DFT results

compound & symmetry & system & functional & result \\
\hline
geikielite (MgTiO3) & R-3 & (0001) surface, ending in Mg over 3 O & r²SCAN & calculated Eg(surface) 4.06 eV \\
W₂As₃(201̄) surface & #12 & As-terminated, with W beneath & r²SCAN & E_vac − EF 4.2 eV \\